Σ61 (954)[-111] symmetric tilt grain boundary in bcc Mo by PBEsol + Landauer transport (remark: the same calculation in r2SCAN missed its lab check) => resistance–area product (RA) 0.693 fΩ m², average electron reflection coefficient 46.2 %, G/A (Landauer) 0.6665 ×10¹⁵ S/m²
amorphous Ga2O3, O atom (bonded to 4 Ga; to 3 Ga without the defect; 2.87 Å from the defect) at an O vacancy (charge +2; the missing O was bonded to 3 Ga; nearest metals Ga at 2.4 Å, Ga at 2.5 Å, Ga at 2.6 Å, Ga at 3.5 Å and Ga at 3.5 Å) by HSE06 on r2SCAN geometries (remark: such values missed their lab check; a learned potential made the glass; includes a lasting rearrangement of the glass) => ¹⁷O QCC (C_Q) 2.81 MHz
non-crystalline RuO2 skin on Ru(0001) carrying 3.8 OH groups per nm² (native oxide of ruthenium, modelled), reaction O-H* + SiMe3(NMe2) → O-SiMe3* + HNMe2 (SiMe3(NMe2) = (dimethylamino)trimethylsilane), 1.57 nm² supercell, gas pressure 10 Pa by transition-state theory on optB88-vdW//r2SCAN+rVV10 (remark: r2SCAN+rVV10 missed its lab check on sticking probabilities; a structure isn't fully relaxed; its electronic state is in doubt; one patch of a glass that a learned potential made; other bonds change too; with estimated vibrations) => log k_b (base 10, backward reaction, s⁻¹) at 250 °C -2.4, log10 of the reaction probability at 250 °C -0.7
amorphous multicomponent oxide with In, Ga and Zn cations in a mole ratio of 1:1:4, Ga atom (bonded to 4 O; 2.49 Å from the defect) at interstitial H (charge -1; as a hydroxyl; nearest metals Ga at 2.5 Å, Zn at 2.7 Å, In at 2.8 Å, Ga at 3.4 Å and Zn at 3.6 Å) by HSE06 on r2SCAN geometries (remark: such values missed their lab check; a learned potential made the glass; metals trap two of the electrons, and in HSE06 such forms are almost never as stable as charge +1; includes a lasting rearrangement of the glass) => ⁷¹Ga quadrupole coupling C_Q (eQV_zz/h) 26.2 MHz